Calculated properties

Task: estimate the DFT-LDA result for Pd_Cr in cubic Cr3Si (Pm-3n, cubic) (substituted fraction x = 1/24) (remark: doubtful: it includes the strain energy of another functional's geometry).
Answer: substitution energy E_sub 1.58 eV

Q: What does r2SCAN meta-GGA give for Pd substituting for Cu in BaNiCu2 (R-3m) (1 in 16)?
A: The substitution energy E_sub is -0.75 eV.

Q: What does r2SCAN meta-GGA give for Mn_Ge in chalcopyrite MgGeP2 (substituted fraction x = 1/8)?
A: The substitution energy E_sub is 0.75 eV.

Task: estimate the SevenNet-0 (machine-learned potential) result for Cd substituting for In (site 2 of 3) in ZnIn3AsSe4 (P1) (1 in 12).
Answer: substitution energy E_sub 0.20 eV

Q: What does rVV10 give for Si substituting for Bi in BiSe2 (P-1) (1 in 12)?
A: The substitution energy E_sub is 1.15 eV.

Q: What does HSE06 hybrid DFT give for Cd_Zn in orthorhombic Pd8AuZn2 (Immm, orthorhombic) (substituted fraction x = 1/6)?
A: The substitution energy E_sub is 0.60 eV.

Q: What does r2SCAN+D3(BJ)-ATM give for Cd_Sb in tetragonal Ca4InSb (P4/mmm, tetragonal) (substituted fraction x = 1/4)?
A: The substitution energy E_sub is 3.27 eV.

Q: What does r2SCAN meta-GGA give for Si_C in a sheet of Nb2CSe2 (substituted fraction x = 1/9) (remark: doubtful)?
A: The substitution energy E_sub is 1.75 eV.

Task: estimate the MS1 result for Mg_Sc in trigonal Sc2C (P-3m1, trigonal) (substituted fraction x = 1/18) (remark: doubtful: it includes the strain energy of another functional's geometry).
Answer: substitution energy E_sub 0.91 eV

Q: What does r2SCAN meta-GGA give for S_As in triclinic InAl3AsSb3 (P1, triclinic) (substituted fraction x = 1/4)?
A: The substitution energy E_sub is 0.45 eV.

Task: estimate the DFT (PBEsol) result for Br_Cl (site 1 of 2) in monoclinic Cs4AuHCl2 (P2/m, monoclinic) (substituted fraction x = 1/8).
Answer: substitution energy E_sub 0.21 eV

Task: estimate the r2SCAN meta-GGA result for Fe_Nb in cubic Nb3In (Pm-3n, cubic) (substituted fraction x = 1/24).
Answer: substitution energy E_sub 0.52 eV